Computed values

Crystal & Symmetry & System & Functional & IP (HSE06, most stable facet) [eV] & Depth of the HSE06 conduction band minimum below the vacuum level [eV] \\
\hline
Ga2SiS & I-42d, no. 122 & (110)-oriented surface & HSE06, as a correction to r²SCAN+rVV10 & 5.60 & 3.50 \\